DFT results

At the DFT-PBE level, a 2D form of W2SSe3 (biaxially strained in plane by -0.5%) shows a work function of 5.06 eV.
At the GW (G₀W₀@LDA) level, CsKMgSe2 (space group P-4m2) (cell parameters taken from CsKMgTe2) shows a calculated band gap of 1.87 eV.